DFT results

GeIrTi in Pnma, orthorhombic, (112) surface by r2SCAN → work function 4.6 eV
Hf(0001) on top of CdSiAs$_{2}$(110) by r²SCAN+rVV10 with HSE06 band edges (remark: this method failed a lab check: a barrier's change between two metals on one substrate) → n-SBH 0.505 eV, p-SBH 0.948 eV
Pt(111) on VN(110) by r²SCAN+rVV10 → W$_{sep}$ 3.51 J/m2, effective work of adhesion min(W$_{sep}$, 2γ_metal) 3.51 J/m2, θ$_{c}$ 47.8 deg, metal–substrate distance 2.05 Å
BP(110)/Ag$_{2}$ZnSnS$_{4}$(001) by r²SCAN+rVV10 with HSE06 band edges → valence band offset (BP relative to Ag$_{2}$ZnSnS$_{4}$) -0.689 eV, conduction band offset (BP relative to Ag$_{2}$ZnSnS$_{4}$) -0.0636 eV
AgAlTe$_{2}$(101)/Ca$_{2}$PI(0001) by r²SCAN+rVV10 with HSE06 band edges → valence band offset (AgAlTe$_{2}$ relative to Ca$_{2}$PI) 0.332 eV, conduction band offset (AgAlTe$_{2}$ relative to Ca$_{2}$PI) -0.0305 eV
Sb(01$\bar{1}$5) on top of CaAl$_{4}$O$_{7}$(11$\bar{1}$) by r²SCAN+rVV10 with HSE06 band edges (remark: this method failed a lab check: a barrier's change between two metals on one substrate) → n-SBH 2.96 eV, p-SBH 2.92 eV
amorphous Ta0.7Al0.3O2.2 on 4H-SiC by r2SCAN (remark: a learned potential made the glass) → insulator mass density ρ 5.95 g/cc, optical permittivity of the dielectric 3.36
film of CoGa(110) on MnTe(10$\bar{1}$2), coincidence cell 2 by r²SCAN+rVV10 → shortest distance across the interface 2.43 Å, interface dipole (ID) 0.908 eV